Computed values

PBEsol gives a Zn atom occupying a Co lattice site (ZnCo) (7-fold site) in Co9S8 in No. 139 (sublattice concentration 1/18) a density of states within about 0.4 eV of the Fermi level of 0.520 states/eV per atom.